Simulation summary

Calculations on the (110) surface of TaRu5Si4 (P4/mmm) (6.2 Å film) with vdW-DF-C09 yield a computed E_gap of 0.00 eV.
Calculations on a neutral Co-on-Hf antisite (CoHf) in Hf₂Co₃Si₄ (P2₁/c, no. 14) (periodic cell with 36 atoms) with PBEsol yield a mean outward relaxation of the nearest neighbours around the defect of -0.020 Å and a max. displacement of host atoms of 0.257 Å.